Calculated properties

murdochite-type Mg6MnO8, uniaxial ε_[001] = +1%, ε_⊥ = 0 by hybrid DFT (HSE06) => magnetization M 0.20 μB per atom
C14H8S2 (P2_1/c, No. 14), at p = 8 GPa by GW (G0W0 from PBEsol) => calculated minimum vertical band gap 2.967 eV
SnTe2 (Fd-3m, No. 227) by DFT (r2SCAN) => average volume per atom 33.7 Å³ per atom
FeCoPCl (Pmm2) by DFT (r2SCAN) => density of states within about 0.2 eV of the Fermi energy 0.617 states/eV per atom, avg. Fermi velocity v_F 2.441 10⁵ m/s
Pd6Ga (R-3, No. 148) by DFT-PBEsol => density of states within about 0.2 eV of the Fermi energy 0.913 states/eV per atom
NbW2Se2Te4 (P3m1, No. 156) by optPBE-vdW => average volume per atom 26.3 Å³ per atom
Ti2GeSiO8 (I-4, No. 82), constrained to the Zr2GeSiO8 lattice by DFT (r2SCAN) => mean nearest-neighbour distance 1.802 Å, average of the 8 shortest interatomic distances from the Ti site 2.191 Å
RuO4 (C2/c, No. 15), (001) plane strained biaxially by -1% by HSE06+D3 => average volume per atom 16.1 Å³ per atom
NbW6 (C2/m, No. 12) by GFN1-xTB (tight binding) => G_VRH 142.5 GPa, Young's modulus (Voigt–Reuss–Hill average) 368.1 GPa, Poisson's ratio (Hill) 0.292, aggregate compressional wave velocity V_P 5.355 km/s, transverse acoustic velocity v_T in polycrystalline form 2.902 km/s, θ_D from the mean sound velocity 376.6 K
OsGaO4 (P2_1/c, No. 14), (100) plane strained biaxially by -0.5% by DFT-PBEsol => density of states within about 0.4 eV of the Fermi energy 0.556 states/eV per atom, ΔE vs. the undeformed cell 0.794 meV/atom, mean in-plane normal stress in the tension-positive convention -2.094 GPa
HfZr3Ni2Ge2Si2 (Cm, No. 8), (010) plane strained biaxially by -3% by DFT (r2SCAN) => ΔE vs. the undeformed cell 25.18 meV/atom, mean in-plane normal stress in the tension-positive convention -8.821 GPa
Mo2CrS2Se4 (P3m1, No. 156) by PBEsol+DMFT (remark: not the ground state) => largest long-lived d-shell local moment in the paramagnetic state 0.695 μB, largest instantaneous d-shell magnetic moment 2.158 μB, quasiparticle mass renormalization 1.709
Ca3MgAl16 (Pm, No. 6) by SevenNet-l3i5 (machine-learned potential) => average volume per atom 20.5 Å³ per atom
TaFeNi2 (I4/mmm, No. 139) by DFT-PBEsol => density of states within about 0.2 eV of the Fermi energy 0.792 states/eV per atom, avg. Fermi velocity v_F 2.699 10⁵ m/s, spin polarization around the Fermi energy -58.19 %, maximum local spin moment 1.627 μB, relative energy vs. the Amm2 polymorph 17.32 meV/atom
Sn2GeSe6, sheet, in-plane strain: -0.5%, biaxial by PBEsol+D3(BJ) => ΔE vs. the undeformed cell 0.616 meV/atom, average in-plane stress (tensile positive) -0.471 N/m
CuAu-ordered CuInS2, uniaxial ε_[110] = +1%, ε_⊥ = 0 by r2SCAN0 => 589 nm reflectivity 23.87 %, optical constant n at 589 nm 2.909, Im(ñ) at 589 nm 0.069, optical constant n at 193 nm 2.961, Im(ñ) at 193 nm 1.345 [expt.: unstrained CuInS2 (chalcopyrite, I-42d): refractive index = 2.6]
Sb2Ir2O7 (Fd-3m, No. 227) by DFT-PBEsol => density of states within about 0.4 eV of the Fermi energy 0.340 states/eV per atom
NbVO5 (P4/nmm), +2% uniaxial strain along [001] by DFT-PBEsol => calculated electronic band gap 1.68 eV
Ta3NbO10 (Cm, No. 8), (001) plane strained biaxially by -0.8% by DFT-PBEsol (remark: doubtful) => conduction-band effective mass 0.57 m0
La2AsBi (Fd-3m, No. 227) by PET-OMAD-S (machine-learned potential) => E_form -1.12 eV atom⁻¹
KNaMnCl6 (C2), spins 120° spiral by DFT (r2SCAN) => maximum local spin moment 2.899 μB, ΔE vs. the calculation with initially parallel spins -0.001 meV per Mn atom
orthorhombic perovskite BaTiO3 by vdW-DF-C09 => conduction-band effective mass 0.65 m0 [expt.: BaTiO3 (phase not stated): electron mass = 10 m_e (smallest effective mass, slightly oxygen-deficient)]
VW3Se8 (Pmm2, No. 25), -1.5% biaxial strain parallel to (010), zero out-of-plane strain by HSE06+D3(BJ) => density of states within about 0.4 eV of the Fermi energy 0.171 states/eV per atom
Co2NiAg3 (P3m1), +2% biaxial strain in the (0001) plane, other dimensions held by PBEsol+DMFT => largest long-lived d-shell local moment in the paramagnetic state 1.736 μB, largest instantaneous d-shell magnetic moment 1.906 μB